Computed values

crystal, space group, theory, remark, formation energy per atom [eV/atom]
TaZnAl2, I-4m2, WC, -, -0.2
Cu2TlBSe4, I-4, hybrid DFT (HSE06), doubtful: it includes the strain energy of another functional's geometry, -0.3